Calculated properties

With PBEsol, we obtain for a rhombohedral ZnMgO$_{2}$(11$\bar{2}$0) slab (R$\bar{3}$m, rhombohedral) (thickness t = 9.0 Å) an ionization potential (IP) of 4.86 eV. Calculations on the $\mathrm{Fe_{Sn}}$ (q = 0) defect in cubic SnFe$_{3}$ (Fm$\bar{3}$m, cubic) (32-atom cell, Sn-rich growth conditions) with PBEsol yield a defect formation enthalpy ΔH$_{f}$ of -0.24 eV. Calculations on orthorhombic AlGaAsSb (Pmm2, orthorhombic) with GW (G₀W₀@PBE) yield a theoretical band-gap energy of 0.61 eV. Calculations on the $\mathrm{Au_{Pd}}$ defect (11-fold site) in trigonal Pd$_{6}$GeSi$_{2}$ (P31m, trigonal) (on 1 of 18 sublattice sites) with PBEsol yield a cell length a of 6.579 Å, a c lattice constant of 3.426 Å, an average bond length at the dopant site (11 nearest neighbors) of 2.782 Å and a ΔV$_{atom}$/V$_{atom}$ of 0.579 %. Calculations on the $\mathrm{V_{P}}$ (q = 0) defect in monoclinic Ga$_{2}$PAs (Cm, monoclinic) (biaxially strained by -0.75% in the (11$\bar{2}$0) plane ({110} in cubic notation), cell of 36 atoms, elemental reference states) with PBEsol yield a defect formation enthalpy ΔH$_{f}$ of 3.17 eV. Calculations on a tetragonal SnSiGe$_{2}$(110) slab (I$\bar{4}$2d, tetragonal) (H-terminated 4.2 Å slab) with LDA yield a conduction band minimum below the vacuum level of 3.30 eV. Calculations on an orthorhombic RuWO$_{4}$(100) slab (Cmmm, orthorhombic) (thickness t = 6.8 Å) with PET-MAD-S 1.6 (machine-learned potential) yield a surface energy per unit area of 1.37 J/m². With PBE, we obtain for hexagonal PbTaS$_{2}$ (P6$_{3}$/mmc, hexagonal) (remark: doubtful) a density of states within about 0.4 eV of the Fermi energy of 0.352 states/eV per atom. Calculations on the $\mathrm{V_{Ca}}$ (q = 0) defect in rhombohedral SrCaF$_{4}$ (R$\bar{3}$m, rhombohedral) (24-atom cell, chemical potentials of the pure elements) with PBE (remark: doubtful: it includes the strain energy of another functional's geometry) yield a defect formation enthalpy ΔH$_{f}$ of 13.64 eV. With PBE, we obtain for an orthorhombic NiPtSi$_{2}$(100) slab (Pmn2$_{1}$, orthorhombic) (thickness t = 7.0 Å) an electron work function of 4.84 eV. Calculations on the $\mathrm{N_{O}}$ defect (4-fold site) in post-perovskite RhCaO$_{3}$ (x_N = 5.56%) with r2SCAN yield a cell length a of 3.117 Å, a cell parameter along the b axis of 9.819 Å, a c lattice constant of 7.287 Å, an average bond length at the dopant site (2 nearest neighbors) of 1.803 Å and a ΔV$_{atom}$/V$_{atom}$ of 0.036 %. Measurements on TiO2 (rutile, P42/mnm) find an electron affinity of 4 eV (single crystal, derived from Au barrier height, assuming effective mass 9 m0, Au Schottky barrier). With r2SCAN, we obtain for the (100) facet of rutile (TiO$_{2}$) (thickness t = 9.2 Å) a conduction band minimum below the vacuum level of 5.27 eV. With WC, we obtain for a (0001) film of NbC (about 9 Å thick, with Al for the outermost Nb) a density of states within about 0.2 eV of the Fermi energy of 0.272 states/eV per atom. With PBEsol, we obtain for orthorhombic W$_{2}$C (Pbcn, orthorhombic) a density of states within about 0.4 eV of the Fermi energy of 0.472 states/eV per atom. Calculations on the $\mathrm{Ge_{Si}}$ defect (site 1 of 2) in orthorhombic ZrHfCo$_{4}$Si$_{4}$ (Cmmm, orthorhombic) (x_Ge = 25%) with PBE yield a cell length a of 5.311 Å, a cell parameter along the b axis of 9.736 Å, a c lattice constant of 5.312 Å, an average bond length at the dopant site (5 nearest neighbors) of 2.324 Å and a ΔV$_{atom}$/V$_{atom}$ of 2.133 %. With PBE, we obtain for a fergusonite NbYO$_{4}$(010) slab (C2/c, monoclinic) (thickness t = 16.6 Å) an ionization potential (IP) of 7.12 eV.